Within PBEsol on rescaled r2SCAN geometries, decohesion at a (100) layer of sulfur atoms substituting for molybdenum in molybdenum (Im-3m, No. 229) (2.52 S per nm² or 1 per 4 primitive cells of the plane, neutral cell, cut between atomic planes 1.58 Å apart) (remark: not checked against measurements; may be of another magnetic state) is found to have a change in unrelaxed cleavage energy per S atom with respect to the pristine crystal of -2.57 eV, a peak cohesive stress in unrelaxed cleavage, approximated by the stress at r2SCAN's peak-stress opening of 38.4 GPa and a relative change in maximum cleavage stress with respect to the pristine crystal, estimated at the separation where the r²SCAN traction peaks of -9.1 %.

Within RPBE on rescaled r2SCAN geometries, decohesion at a (111) layer of sulfur atoms substituting for copper in copper (Fm-3m, No. 225) (18.09 S per nm² or 1 per primitive cell of the plane, neutral cell, cut between atomic planes 2.06 Å apart) (remark: not checked against measurements) is found to have a change in unrelaxed cleavage energy per S atom with respect to the pristine crystal of -0.58 eV, a peak cohesive stress in unrelaxed cleavage, approximated by the stress at r2SCAN's peak-stress opening of 7.28 GPa and a relative change in maximum cleavage stress with respect to the pristine crystal, estimated at the separation where the r²SCAN traction peaks of -58.0 %.